Computed values

HISS predicts that interstitial hydrogen in amorphous indium antimony oxide (In:Sb = 5:1) (remark: a learned potential made the glass; not checked against measurements; some of its traps are shallow in r2SCAN, and may ionise in a larger cell) has a standard deviation among sites of the energy of the hydroxyl form with two neighbouring trapped electrons minus that of the hydride form in the -1 charge state of 0.43 eV. HISS predicts that interstitial hydrogen in amorphous tin zinc oxide (Sn:Zn = 2:1) (remark: a learned potential made the glass; not checked against measurements; some of its traps are shallow in r2SCAN, and may ionise in a larger cell) has a standard deviation among sites of the energy of the hydroxyl form with two neighbouring trapped electrons minus that of the hydride form in the -1 charge state of 0.71 eV.